## MgPtMoO6 (P312)
NEVPT2 results
E(³T_2) of Ni²⁺: 0.89 eV
Ni²⁺ ³T_1(F) absorption band energy: 1.52 eV
Ni²⁺ ³A_2 → ³T_1(P) transition energy: 3.18 eV

## zinc molybdenum oxide (ZnMo2O7) (Pa-3)
NEVPT2 results
E(³T_2) of Ni²⁺: 1.05 eV
Ni²⁺ ³T_1(F) absorption band energy: 1.77 eV
Ni²⁺ ³A_2 → ³T_1(P) transition energy: 3.39 eV

## magnesium vanadium oxide (MgV2O6) (C2/m)
NEVPT2 results
E(³T_2) of Ni²⁺: 0.90 eV
Ni²⁺ ³T_1(F) absorption band energy: 1.57 eV
Ni²⁺ ³A_2 → ³T_1(P) transition energy: 3.22 eV